Al in Fm-3m, randomly distributed S_Al substitutional defects, 2.9 per 100 lattice sites by DFT (PBEsol) (remark: many defects may have changed form on relaxing) => typical nearest-neighbor distance d(S–S) 4.50 Å, typical separation of S from its nearest Al neighbour 2.35 Å, typical nearest-neighbor distance d(Al–Al) 2.81 Å
ZrN in Fm-3m, randomly distributed S_N substitutional defects, 2.9 per 100 lattice sites, or 6% of the N sites by DFT (PBEsol) => typical nearest-neighbor distance d(S–S) 4.94 Å, typical separation of S from its nearest N neighbour 3.21 Å, typical separation of S from its nearest Zr neighbour 2.46 Å, typical nearest-neighbor distance d(N–N) 3.20 Å, typical separation of N from its nearest Zr neighbour 2.28 Å, typical nearest-neighbor distance d(Zr–Zr) 3.13 Å